Calculated properties

ZrCrIr6 (space group P4/mmm) by MACE-MPA-0 (machine-learned potential) -> lowest optical phonon frequency at Γ (imaginary shown as negative) 103.9 1/cm
TaZrYO6 (space group P-31c, #163) by SevenNet-l3i5 (machine-learned potential) -> lowest optical phonon frequency at Γ (imaginary shown as negative) 60.55 1/cm
Zn2Hg2STe3 (space group R3m) by SevenNet-l3i5 (machine-learned potential) -> lowest optical phonon frequency at Γ (imaginary shown as negative) 20.59 1/cm
In2AuNi2 (space group P3m1, #156) by MACE-MPA-0 (machine-learned potential) -> lowest optical phonon frequency at Γ (imaginary shown as negative) 76.12 1/cm
Nb4W2CoCu (space group R-3m) by SevenNet-0 (machine-learned potential) -> lowest optical phonon frequency at Γ (imaginary shown as negative) 28.17 1/cm
RhFe7Re4Si4 (space group P-43m, #215) by r²SCAN -> lowest optical phonon frequency at Γ (imaginary shown as negative) 53.93 1/cm
InZnPTe (space group R3m, #160) by MACE-MPA-0+D3(BJ) (machine-learned potential) -> lowest optical phonon frequency at Γ (imaginary shown as negative) 47.08 1/cm
NiPt2CoMn2 (space group P4mm, #99) by GGA-PBEsol (remark: not the ground state) -> lowest optical phonon frequency at Γ (imaginary shown as negative) 65.99 1/cm